Simulation summary

Calculations on interstitial Zn in α-SnO (space group P4/nmm) with DD-RSH-CAM yield a nearest-neighbor Zn-Sn distance (charge state +2) of 2.53 angstrom.